Within DFT (r2SCAN), a neutral Ni$_\text{Al}$ center (next to 8 Al and 4 Ni) in NiAl$_{5}$ (space group P2/m) (36-atom cell) is found to have a density of states within about 0.4 eV of the Fermi energy of 0.347 states/eV per atom.
An Al$_\text{Si}$ center (site 1 of 2) in GeSi$_{3}$O$_{8}$ (space group C2) (1 in 6) was studied in DFT-PBEsol, where its calculated width of the largest electronic gap close to E$_{F}$ equals 4.539 eV and its calculated ε(lowest unoccupied) − ε(highest occupied) equals 0.000 eV.